{"formula": "SnCdBr2I2", "sg": "C2/m", "xc": "r2SCAN+rVV10", "theoretical electronic band gap [eV]": 2.36}
{"formula": "Hf3RhCu2(101) slab", "sg": "P4/mmm", "case": "film 9.2 angstroms in thickness", "xc": "hybrid DFT (HSE06)", "theoretical electronic band gap [eV]": 0.00}
{"formula": "Sr2In2O5", "case": "(100) film, about 14 Å thick (on the ordered crystal's own axes), with Pb for the outermost Sr", "xc": "hybrid DFT (HSE06)", "ionization potential [eV]": 5.42}
{"formula": "Y3Pt2Au3", "sg": "P31m", "case": "neutral Au interstitial, 24-site supercell", "xc": "rVV10", "average DOS within approximately ±0.4 eV of the Fermi level [states/eV per atom]": 0.538}
{"formula": "Ba3SrPd2Au", "sg": "R3m", "xc": "DFT (PBEsol)", "mean atomic volume [Å3/atom]": 31.8}
{"formula": "MoOBr4", "sg": "I4", "xc": "r2SCAN+rVV10", "lattice constant a [Å]": 8.884, "c-axis lattice parameter [Å]": 3.933}
{"formula": "LaIrRhSnP(100) slab", "sg": "P4/nmm", "case": "film 6.2 angstroms in thickness", "xc": "hybrid DFT (HSE06)", "work function [eV]": 3.98}
{"formula": "Y2CdSe4", "sg": "I41/amd", "case": "Cl dopant on a Se site, 1 out of 16", "xc": "hybrid DFT (HSE06)", "remark": "doubtful: it includes the strain energy of another functional's geometry", "energy of substitution [eV]": 0.20}
{"formula": "MgZn4O5", "sg": "Immm", "xc": "DFT (LDA)", "conduction-band effective mass [m_e]": 0.22}
{"formula": "MgMo4Ir5(110) slab", "sg": "P4/mmm", "case": "film 7.8 angstroms in thickness", "xc": "DFT (r2SCAN)", "specific surface energy [J m⁻²]": 3.07}
{"formula": "rock-salt SnSe", "sg": "Fm-3m", "case": "Fe substituting for Sn, 1 in 16", "xc": "DFT (PBEsol)", "energy of substitution [eV]": 1.82}
{"formula": "ordered Mg0.5Cd0.5Se", "sg": "P3m1", "xc": "DFT (r2SCAN)", "lattice constant a [Å]": 4.283, "c-axis lattice parameter [Å]": 20.84}
{"formula": "ordered Mg0.8Zn0.2In", "sg": "P4/mmm", "xc": "DFT (r2SCAN)", "lattice constant a [Å]": 3.183, "c-axis lattice parameter [Å]": 21.83, "D_calc [g/cm^3]": 5.530, "mean nearest-neighbor separation [Å]": 3.120, "closest atom–atom distance [Å]": 3.055}
{"formula": "ScAgZrS4", "sg": "Imma", "case": "Cl dopant on a S site (next to 1 Ag, 2 Sc and 1 Zr), 1 out of 16", "xc": "vdW-DF-cx", "theoretical max. energy gap near EF [eV]": 0.640, "theoretical E_LUMO − E_HOMO [eV]": 0.000}
{"formula": "ordered WS1.5Te0.5", "sg": "P2/m", "xc": "HISS", "conduction-band effective mass [m_e]": 0.51}
{"formula": "chalcopyrite zinc silicon phosphide", "sg": "I-42d", "case": "Ru dopant on a Zn site, doped with 10% ruthenium", "xc": "PBEsol+DMFT", "largest long-lived d-shell local moment in the paramagnetic state [μ_B]": 0.918, "largest instantaneous d-shell moment m_inst [μ_B]": 1.575}
{"formula": "TaMnPd6", "sg": "P4/mmm", "xc": "DFT (PBEsol)", "average DOS within approximately ±0.4 eV of the Fermi level [states/eV per atom]": 0.426, "spin polarization ratio near the Fermi energy [%]": 25.18, "largest atomic spin magnetic moment [μ_B]": 4.059}
{"formula": "Nb5Ru(110) slab", "sg": "P4/mmm", "case": "film 9.1 angstroms in thickness", "xc": "vdW-DF2", "average DOS within approximately ±0.2 eV of the Fermi level [states/eV per atom]": 1.156}
{"formula": "Hf2TiVTe8", "sg": "C2/m", "xc": "HSE06+D3(BJ)", "theoretical electronic band gap [eV]": 0.00}
{"formula": "Sc4SiPS2", "case": "(100) film, about 10 Å thick", "xc": "DFT (PBEsol)", "theoretical electronic band gap [eV]": 0.00}
{"formula": "L12-ordered Au3Cu", "case": "Na dopant on a Cu site, 1 out of 8", "xc": "DFT (PBEsol)", "energy of substitution [eV]": -0.45}
{"formula": "Zr2TiGeO8", "sg": "Cmmm", "xc": "hybrid DFT (HSE06)", "lattice constant a [Å]": 6.551, "lattice parameter b [Å]": 6.667, "c-axis lattice parameter [Å]": 6.192, "D_calc [g/cm^3]": 5.293, "mean nearest-neighbor separation [Å]": 1.945, "closest atom–atom distance [Å]": 1.889}
{"formula": "Ta2NiGe(010) slab", "sg": "P21/m", "case": "film 5.4 angstroms in thickness", "xc": "DFT (r2SCAN)", "specific surface energy [J m⁻²]": 2.53}
{"formula": "TaNiPdAu", "sg": "F222", "xc": "DFT (PBEsol)", "aggregate shear-wave velocity VS [km/s]": 2.168, "elastic Debye temperature θD [K]": 297.2}
{"formula": "TaSn3S7Se", "sg": "P3m1", "case": "neutral Se-on-Sn antisite (site 3 of 3), 36-atom cell", "xc": "rev-vdW-DF2", "average DOS within approximately ±0.4 eV of the Fermi level [states/eV per atom]": 0.212}
{"formula": "Rh2WO6(001) slab", "sg": "P42/mnm", "case": "film 13.5 angstroms in thickness", "xc": "hybrid DFT (HSE06)", "remark": "doubtful: this k-mesh is coarse for a metal", "ionization potential [eV]": 4.36}
{"formula": "MgAg2GeSe4(100) slab", "sg": "I-4", "case": "film 5.9 angstroms in thickness", "xc": "hybrid DFT (HSE06)", "electron affinity χ [eV]": 3.51}
{"formula": "ordered Cd0.5Zn0.5S(100) slab", "sg": "P-4m2", "case": "film 17.7 angstroms in thickness", "xc": "DFT (r2SCAN)", "specific surface energy [J m⁻²]": 0.48}
{"formula": "BiIn2SbTe6", "sg": "Pm", "case": "two-dimensional crystal, number of layers: 1", "xc": "DFT (LDA)", "remark": "doubtful", "ionization potential [eV]": 5.19}
{"formula": "MoSTe", "sg": "Pmmn", "case": "two-dimensional crystal, number of layers: 1", "xc": "r2SCAN+D3(BJ)-ATM", "ionization potential [eV]": 5.33}
{"formula": "Ta2Nb4As3P3", "sg": "P1", "case": "Hf dopant on a Nb site (site 3 of 4), 1 out of 16", "xc": "DFT (PBEsol)", "remark": "doubtful: it relaxed to a cell whose proportions differ from the given one's by over 8%", "average DOS within approximately ±0.4 eV of the Fermi level [states/eV per atom]": 0.308}
{"formula": "Rh7Ni", "sg": "Fm-3m", "xc": "hybrid DFT (HSE06)", "average DOS within approximately ±0.4 eV of the Fermi level [states/eV per atom]": 0.756, "spin polarization ratio near the Fermi energy [%]": -10.02, "largest atomic spin magnetic moment [μ_B]": 1.368}